Simulation summary

When AlFe₂La₃O₉ (space group Cmmm) is calculated with DFT (PBEsol), the lattice parameter along the a axis is 5.385 Å, the b-axis length is 16.16 Å, the c lattice constant is 3.797 Å, the theoretical density is 7.030 g/cm3 and the average nearest-neighbor distance is 2.039 Å.
We ran r2SCAN meta-GGA on Cd₂GeSiO₆ (space group R3) and found that its static dielectric constant ε0 is 12.1.
We ran HSE06 hybrid DFT on Na2NiTiO4 (space group P2/m) (+1.5% biaxial strain in the (100) plane) and found that its net magnetization is 0.25 μB/atom.
We ran DFT (PBEsol) on NbNaSe₂ (space group P6₃/mmc) (remark: doubtful) and found that its static dielectric constant ε0 is 14.6.
When ZrHfN₂ (space group P6̄m2) (+1.2% uniaxial strain along [0001]) is calculated with PET-MAD-S 1.6 (machine-learned potential), the average volume per atom is 11.9 Å³ per atom.
We ran vdW-DF-cx on VZrSiGe (space group Pmm2) and found that its average volume per atom is 16.2 Å³ per atom.
As measured, unstrained GaN (wurtzite, P63mc) has a band gap of 3.4 eV (at Γ). When wurtzite GaN (-2% biaxial strain in the (0001) plane) is calculated with PBE0@PBE, the calculated minimum direct energy gap is 3.977 eV.
When LaAgOSe (space group P3m1) (on the lattice of LaAgOTe) is calculated with HSE06+D3(BJ), the calculated minimum direct energy gap is 0.559 eV.